Computed values

substitutional In on an Hf site near the amorphous HfO2/amorphous InGa3Zn2O8 interface, 1.4 Å from interface 2 in a-HfO2, coordinated by 6 O
functional: HSE06
remark: one site in one model; a metastable level; the glass itself may hold the carrier; this method missed its lab check; includes rebonding
unrelaxed trap level (0 → -1, initial-state geometry) above the valence band top of amorphous InGa3Zn2O8: 2.62 eV
Franck-Condon shift in the final state of the 0 → -1 charge transition: 1.65 eV
total mass-weighted displacement, 0/-1: 5.3 amu^½ Å